[r²SCAN] orthorhombic ZnScN [Amm2]: volume = 13.0 Å³/atom
[the RPA on the volume (on r2SCAN's orbitals)] Li22Cu4O13 [I4/m]: volume by the RPA = 9.01 Å³ per atom
[r²SCAN] trigonal GaAlN2 [P3m1]: formation energy = -1.13 eV/atom
[r²SCAN] orthorhombic LuAl3O6 [Pbca]: net magnetic moment = 0.00 μB/atom
[HSE] monoclinic TiGeMoO6 [Pc]: calculated band gap = 1.38 eV
[r2SCAN+U+rVV10] trigonal Ni2Fe2O3(SeO3)2 [P321]: shear modulus = 36 GPa, Young's modulus = 91 GPa
[r²SCAN] orthorhombic La2FeNi9 [Immm]: density = 8.40 g/cm³, energy above competing phases = 9 meV/atom, cohesive energy = 4.75 eV/atom, states at Fermi level = 0.64 per eV per atom
[r2SCAN+U] orthorhombic BaSrTiF6 [Aea2]: density = 4.24 g/cm³, energy above competing phases = 94 meV/atom